First-principles data

C22H42Si2 in P-1, #2 by r²SCAN+rVV10 shifted to the HSE06 gap -> refractive index at 589 nm (at 41° from c) 1.61, refractive index at 589 nm (at 32° from a) 1.61, refractive index at 589 nm (at 47° from b) 1.91
PtBa3Se2 in Immm, #71 by r²SCAN+rVV10 shifted to the HSE06 gap -> refractive index at 589 nm (along a) 2.81, refractive index at 589 nm (along b) 2.90, refractive index at 589 nm (along c) 2.86
PuPdBaS3 in P2_1/m, #11 by r²SCAN shifted to the HSE06 gap -> refractive index at 589 nm (along b) 1.67, refractive index at 589 nm (along a) 2.48, refractive index at 589 nm (perpendicular to the ab plane) 2.68
Pm2TbHoN4 in P2/m by r²SCAN shifted to the HSE06 gap -> refractive index at 589 nm (nearly perpendicular to the ab plane) 2.78, refractive index at 589 nm (at 7° from a) 2.79, refractive index at 589 nm (along b) 2.79